Within DFT (PBEsol), Li2SiSeO6 [R3] is found to have a low-frequency dielectric constant of 10.1.